Formula & System & Theory & Voronoi spin population of the atom [electrons] \\
\hline
4H-SiC & (v_Si + P_Si) complex, 4H polytype, charge -1, spin 1, on the hexagonal site of Si and the quasi-cubic site of Si, about Cs symmetry, nucleus: C with 3 Si at 1.82 to 1.83 Å, with the most spin, mean of 2 alike & r2SCAN on HSE06 geometries & 0.573 \\